According to DFT-r2SCAN, TiSi3NbC5 (space group P3m1, No. 156) (-1% uniaxial strain along [0001]) has an average lateral strain of 0.235 %.

At the DFT-r2SCAN level, Al4B3P3As4 (space group R3m, No. 160) (-0.75% uniaxial strain along [0001]) shows an average lateral strain of 0.174 %.

At the DFT-r2SCAN level, RhPt8 (space group I4/mmm, No. 139) (+0.75% uniaxial strain along [001]) shows an average lateral strain of -0.301 %.

According to DFT-HSE06, InAlPAs (space group P3m1) (+3% uniaxial strain along [1-100]) has an average lateral strain of -0.730 %.

At the DFT-r2SCAN level, Rb3NiO2 (space group P42/mnm, No. 136) (+1.5% uniaxial strain along [110]) shows an average lateral strain of -0.488 %.

According to DFT-r2SCAN, NbC (space group P-6m2, No. 187) (-0.8% uniaxial strain along [0001]) has an average lateral strain of 0.185 %.

At the DFT-PBEsol level, Co5Ni2Si2Ge2 (space group P3m1, No. 156) (-1% uniaxial strain along [11-20]) shows an average lateral strain of 0.399 %.

According to r2SCAN+rVV10, ZrSn3S7Te (space group P3m1, No. 156) (+0.8% uniaxial strain along [1-100]) has an average lateral strain of -0.225 %.

At the DFT-r2SCAN level, Nb7Co6 mu phase (+0.5% uniaxial strain along [11-20]) shows an average lateral strain of -0.130 %.

According to DFT-HSE06, Ga2Al2NP3 (space group P3m1) (+1.5% uniaxial strain along [0001]) has an average lateral strain of -0.216 %.

At the DFT-r2SCAN level, TaNbCN (space group R-3m, No. 166) (+3.6% uniaxial strain along [0001]) shows an average lateral strain of -0.917 %.

At the DFT-r2SCAN level, B6PBi3Sb2 (space group P3m1, No. 156) (+1.6% uniaxial strain along [1-100]) shows an average lateral strain of -0.264 %.